DFT results

bare GaN(10-10), ordered monolayer of the amine C12H27N (R-NH2 → RNH2*, R = dodecyl), 4.06 molecules per nm², 2 per cell
functional: rev-vdW-DF2
remark: protons moved, so the layer isn't quite the equation's product
no. of gauche bonds in tails: 0 per cell
average number of bonds anchoring the adsorbate to the surface: 1 per molecule
average N(molecule)–Ga(surface) bond distance: 1.99 Å